Simulation summary

Compound, Space group, Method, Hole mass (in the ab plane) [m_e], Hole mass (along c) [m_e]
InCsO2, "I-42d, No. 122", r2SCAN, 5.9, 2.5
Ba3Mn2PtO9, R-3m, r2SCAN+U, 5.4, 2.7